| compound | space group | theory | calculated direct gap E_g^dir [eV] |
|---|---|---|---|
| PaHSeCl | R3m | HSE06 hybrid DFT | 2.00 |
| Lu₂V₂O₇ | P1 | HSE06 hybrid DFT | 1.81 |
| BaCaRu₂O₈ | R3̄ | HSE06 hybrid DFT | 2.56 |
| Ra₂SrNpO₆ | P2₁/c | HSE06 hybrid DFT | 4.36 |